Simulation summary

HSE06 gives a substitutional As impurity at the Al site in wurtzite aluminum nitride in P63mc (charge -3, spin 1/2, about C1 symmetry, nucleus: Al with 4 N at 1.84 to 1.92 Å, 2.73 Å from the atom with the most spin) (remark: this charge is never the stable one; the isotropic part lacks core polarization) an isotropic ²⁷Al HFCC of -8.73 MHz and a b(²⁷Al) = (A_∥ − A_iso)/2 of 1.29 MHz. DD-PBE0 on HSE06 geometries gives C on O's site in α-Al2O3 in R-3c (charge +1, spin 1/2, about C1 symmetry, nucleus: Al with 5 O at 1.87 to 2.02 Å and 1 C at 1.94 Å, 1.94 Å from the atom with the most spin) (remark: this charge is never the stable one; the isotropic part lacks core polarization) an isotropic ²⁷Al HFCC of -37.1 MHz and a b(²⁷Al) = (A_∥ − A_iso)/2 of 0.50 MHz.